* ordered Nb$_{0.5}$Ta$_{0.5}$W (space group No. 123): MS2 density of states within about 0.2 eV of the Fermi level 0.649 states/eV per atom, mean Fermi velocity 7.018 10⁵ m/s
* ordered NiSi$_{0.25}$Ge$_{0.75}$ (space group No. 6): DFT (PBE) density of states within about 0.2 eV of the Fermi level 0.282 states/eV per atom
* LiPt$_2$Sn (space group No. 194): SCAN (remark: doubtful) density of states within about 0.2 eV of the Fermi level 0.377 states/eV per atom
* Cs$_2$MnFeS$_4$ (space group No. 44): DFT (PBE) (remark: not the ground state; doubtful) density of states within about 0.2 eV of the Fermi level 0.321 states/eV per atom, spin polarisation near the Fermi level 10.83 %